Simulation summary

Compound  Symmetry  Case  Functional  Remark  Result
Pb2AlNbO6 (lead aluminum niobium oxide)  No. 225  -  MACE-MPA-0 (machine-learned potential)  -  bulk modulus B 160 GPa
KNO3  No. 160  -  DFT-PBEsol  -  frequency of the lowest Γ-point optical mode (negative values denote imaginary frequencies) 85.82 cm-1
BiNbO4 (bismuth niobium oxide)  No. 141  -  LAK  doubtful: it includes the strain energy of another functional's geometry  enthalpy of formation -2.3 eV atom⁻¹
Zn2Hg2SeS2Te  No. 6  -  DFT-PBEsol  -  enthalpy of formation -0.4 eV atom⁻¹
Co-Ni-Cu compound CoNi2Cu  No. 123  -  SCAN  -  DOS within ~0.2 eV of EF 0.702 states/eV per atom; Fermi velocity averaged over the Fermi surface 3.998 10⁵ m/s; spin polarisation of the electronic states near the Fermi level -60.44 %; highest spin moment of any atom 1.994 μB
NaLiBe2Sb2 (sodium lithium beryllium antimonide)  No. 164  -  evGW0@r2SCAN  -  calculated minimum direct band gap 2.407 eV
BaMgSi3  I-4m2  -  DFT-PBEsol  -  ρ0 × λ (∥ c) 19.61 10⁻¹⁶ Ω m²
ordered Cd0.75Zn0.25Te  No. 160  -  DFT (LDA)  -  directional harmonic mean hole mass ⟨1/mh*⟩⁻¹ 0.118 m_0
BaSrSn2Te4  P2/m  -  evGW0@r2SCAN  -  calculated Eg 1.8 eV
ScAlWO6 (scandium aluminum tungsten oxide)  No. 149  -  AK13  -  calculated Eg 3.3 eV
thortveitite-type Sc2Ge2O7  -  -3% biaxial strain in the (100) plane  mTASK  -  calculated Eg 6.3 eV
RbCsMgBrCl3  No. 107  +2% biaxial strain in the (001) plane  PBEsol+D3(BJ)+SOC  without LO-TO splitting  highest optical phonon frequency at Γ 280 cm-1